DFT results

thortveitite-type In2Ge2O7 in C2/m by r2SCAN => field gradient Vzz (In) 6.06 ×10²¹ V/m², field gradient's asymmetry (In) 0.70, quadrupole coupling size (In) 113 MHz, highest NQR line (In) 18.1 MHz, field gradient Vzz (Ge) 5.43 ×10²¹ V/m², field gradient's asymmetry (Ge) 0.26
BiZn2SbO6 in R3 by r2SCAN => nearest neighbours (Zn–O) 1.91 Å, nearest neighbours (Sb–O) 2.00 Å, nearest neighbours (Bi–O) 2.23 Å
ordered BaAuAs0.5P0.5 in P-6m2 by r2SCAN+rVV10 => reflectance (450 nm) 38 %, reflectance (550 nm) 46 %, reflectance (633 nm) 41 %, reflectance (650 nm) 40 %
RaPdF6 in R-3m by r2SCAN shifted to the HSE06 gap => refractive index at long wavelengths 1.71, electronic permittivity 2.91, refractive index at 589 nm 1.74, birefringence at long wavelengths 0.039, birefringence at 589 nm 0.041, Abbe number 34